1. pristine RuAl(110), Cl atom (bonded to 2 Ru and Al of the surface; one of 3 alike) of reacted GeCl4 (split into ClGe (on Ru) and 3 × Cl (on Al and Ru)), areal coverage of 1.00 per square nanometer: r²SCAN+rVV10 (remark: other products may be lower) shortest bond length Cl-Ru (to the surface) 2.42 Å, longest bond length Cl-Ru (to the surface) 2.50 Å, bond length Cl-Al (to the surface) 2.44 Å, height above the adsorbate-free surface's top heavy atom 1.9 Å
2. bare Ru(0001), Cl atom (bonded to 3 Ru of the surface; one of 2 alike) of the adsorbed product of the step SiH2Cl* → SiH2* + Cl* (earlier: SiH2Cl2 dissociates at its bond to Cl), coverage 0.99 per nm²: r²SCAN+rVV10 (remark: two H had left the Si atom beforehand, which the equation doesn't show; the product may have lower forms) shortest bond length Cl-Ru (to the surface) 2.45 Å, longest bond length Cl-Ru (to the surface) 2.52 Å, height above the adsorbate-free surface's top heavy atom 1.9 Å